First-principles data

We ran r2SCAN+rVV10 on the band of the antisymmetric N-H stretch of weakly hydrogen-bonded NH2 bonded to Si (3 modes per cell) at the reacting site before the step N-H* + Mo(NtBu)2(NMe2)2 → N-Mo(NtBu)2(NMe2)* + HNMe2 on β-phase Si3N4 (0001) surface with areal densities of 6.0 NH2/nm² and 6.0 NH/nm² (slab model with a cell area of 1.5 nm²) (remark: not checked against measurements) and found that its infrared intensity I⊥ (per cell, field perpendicular to the surface plane) is 11 km/mol. When the band of the umbrella of CH3 bonded to N (2 modes per cell) at the reacting site before the step O-H* + (O)2Hf(NEtMe)2* → (O)3Hf(NEtMe)* + HNEtMe (earlier: Hf(NEtMe)4 binds at O-H and loses NEtMe as HNEtMe, then the grafted group loses NEtMe as HNEtMe to another O-H) on amorphous SiO2 with 4.1 OH/nm² (slab model with a cell area of 1.5 nm²) is calculated with GGA-PBEsol (remark: not checked against measurements; one small patch, and a learned potential made the glass), the infrared intensity I⊥ (per cell, field perpendicular to the surface plane) is 1.0 km/mol. We ran GGA-PBEsol on the band of the symmetric C-H stretch of CH2 bonded to C and S (one mode per cell) at the reacting site after the step EtSH → SEt* + H* (EtSH dissociates at a bond to H) on clean Ru(0001) (slab model with a cell area of 1.0 nm²) (remark: not checked against measurements; the product may have lower forms) and found that its infrared intensity I⊥ (per cell, field perpendicular to the surface plane) is 0.1 km/mol. When the band of the symmetric Si-C stretch of CH3 bonded to Mo and Si (one mode per cell) at the reacting site after the step SiHMe3 → SiMe3* + H* on bare Mo(110) (1.1 nm² cell) is calculated with GGA-PBEsol (remark: not checked against measurements; the product may have lower forms), the infrared intensity I⊥ (per cell, field perpendicular to the surface plane) is 2.5 km/mol. When the band of the antisymmetric C-H stretch of CH3 bonded to C (6 modes per cell) at the reacting site after the step N-H* + Hf(NEtMe)4 → N-Hf(NEtMe)3* + HNEtMe on (2×1)-reconstructed Si(100) surface with each dimer capped by one NH2 and one H and all NH2 on the same side of the row (slab model with a cell area of 1.2 nm²) is calculated with r2SCAN+rVV10 (remark: not checked against measurements; the product may have lower forms), the infrared intensity I⊥ (per cell, field perpendicular to the surface plane) is 26 km/mol. We ran GGA-PBEsol on the band of the symmetric N-C stretch of CH3 bonded to N (the higher in wavenumber of 2 such; 3 modes per cell) at the reacting site after the step Hf(NMe2)4 → Hf(NMe2)3* + NMe2* on AlN(10-10) (bare) (slab model with a cell area of 0.9 nm²) (remark: not checked against measurements; the product may have lower forms; rough, from few k-points) and found that its integrated IR absorption intensity per cell, summed over both in-plane polarisations is 210 km/mol. When the band of the O-H stretch of hydrogen-bonded OH bonded to two Hf (the lower in wavenumber of 2 such; one mode per cell) at the reacting site after the step O-H* + (O)2HfCl2* → (O)3HfCl* + HCl (earlier: HfCl4 binds at O-H and loses Cl as HCl, then the grafted group loses Cl as HCl to another O-H; one surface proton had also moved) on hydroxylated monoclinic HfO2(001), with 7.6 bridging OH per nm² (1.1 nm² cell) is calculated with r2SCAN+rVV10 (remark: not checked against measurements; the product may have lower forms), the infrared intensity I⊥ (per cell, field perpendicular to the surface plane) is 3.0 km/mol. We ran r2SCAN+rVV10 on the band of the S-H stretch of SH bonded to Ge (one mode per cell) on (2×1)-reconstructed Ge(100) surface with each dimer capped by one SH and one H and all SH on the same side of the row (slab model with a cell area of 1.3 nm²) (remark: not checked against measurements) and found that its infrared intensity I⊥ (per cell, field perpendicular to the surface plane) is 0.0 km/mol. We ran rev-vdW-DF2 on the band of the symmetric Hf-N stretch of N bonded to two C and Hf (mixed with the rock of CH3 bonded to N; symmetric N-C stretch of CH3 bonded to N; one mode per cell) at the reacting site after the step O-H* + Hf(NMe2)4 → O-Hf(NMe2)3* + HNMe2 on Si0.5Ge0.5(100) dimer row with OH on Si and H on Ge in every dimer, alternating side to side (slab model with a cell area of 1.2 nm²) (remark: not checked against measurements; one random arrangement of the alloy; the product may have lower forms) and found that its infrared intensity I⊥ (per cell, field perpendicular to the surface plane) is 6.1 km/mol. We ran rev-vdW-DF2 on the band of the bend of IrH bonded to 9 Ir (2 modes per cell) at the reacting site before the step Cl* + H* → HCl (earlier: HCl dissociates at a bond to H) on bare Ir(111) (1.0 nm² cell) (remark: not checked against measurements) and found that its infrared intensity I⊥ (per cell, field perpendicular to the surface plane) is 0.1 km/mol. When the band of the bend of CH bonded to two C and Ru (mixed with the C-C stretch of CH bonded to two C and Ru; the 3rd highest in wavenumber of 5 such; 3 modes per cell) at the reacting site after the step O-H* + Ru(EtCp)2 → O-Ru(EtCp)* + EtCpH on hydroxylated α-Al2O3(0001) surface with 15.3 bridging OH groups per nm² (slab model with a cell area of 1.4 nm²) is calculated with GGA-PBEsol (remark: not checked against measurements; the product may have lower forms), the infrared intensity I⊥ (per cell, field perpendicular to the surface plane) is 1.0 km/mol. We ran GGA-PBEsol on the band of the Si-H stretch of SiH bonded to three Si (one mode per cell) at the reacting site after the step AsH3(g) → AsH2* + H* (at the two atoms of one dimer (bare Si and bare Si)) on clean Si0.75Ge0.25(001)-(2×1) surface (slab model with a cell area of 2.4 nm²) (remark: not checked against measurements; the product may have lower forms) and found that its infrared intensity I⊥ (per cell, field perpendicular to the surface plane) is 9.7 km/mol. When the band of the O-H stretch of OH bonded to three Zn (3 modes per cell) at the reacting site before the step O-H* + HfCl4 → O-HfCl3* + HCl on hydroxylated (0001) surface of wurtzite ZnO with 5.6 bridging OH groups per nm² (slab model with a cell area of 1.1 nm²) is calculated with GGA-PBEsol (remark: not checked against measurements; the slab has an unscreened polarization field; rough, from few k-points), the integrated IR absorption intensity per cell, summed over both in-plane polarisations is 1.4 km/mol. We ran r2SCAN+rVV10 on the band of the bend of OH bonded to three La (mixed with the bend of OH bonded to Hf and two La; the 2nd highest in wavenumber of 3 such; 2 modes per cell) at the reacting site after the step O-H* + HfCl4 → O-HfCl3* + HCl on hexagonal La2O3(0001) hydroxylated to 10.0 OH groups per nm² (slab model with a cell area of 1.2 nm²) (remark: not checked against measurements; one of several forms of this termination; the product may have lower forms) and found that its infrared intensity I⊥ (per cell, field perpendicular to the surface plane) is 0.6 km/mol. We ran rev-vdW-DF2 on the band of the symmetric W-C stretch of C bonded to O and three W (mixed with the skeletal bend at C bonded to O and three W; one mode per cell) at the reacting site after the step Ru(dmbd)(CO)3 → Ru(dmbd)(CO)2* + CO* (dmbd = 2,3-dimethylbutadiene) on clean W(110) (slab model with a cell area of 1.1 nm²) (remark: not checked against measurements; the product may have lower forms) and found that its infrared intensity I⊥ (per cell, field perpendicular to the surface plane) is 0.2 km/mol. We ran GGA-PBEsol on the band of the O-H stretch of hydrogen-bonded OH bonded to Mo (one mode per cell) at the reacting site after the step O-MoO2Cl* + H2O → O-MoO2(OH)* + HCl (earlier: MoO2Cl2 binds at O-H and loses Cl as HCl) on amorphous InGaZnO4 with 6.9 OH/nm² (slab model with a cell area of 1.2 nm²) (remark: not checked against measurements; one small patch, and a learned potential made the glass; the product may have lower forms) and found that its infrared intensity I⊥ (per cell, field perpendicular to the surface plane) is 62 km/mol.